## Al3Zr (I4/mmm), interstitial F, D023 structure
LAK + defect scattering theory results
remark: not checked against measurements
isotropic average of the dilute-limit defect resistivity per at.%: 25.2 μΩ cm per at.%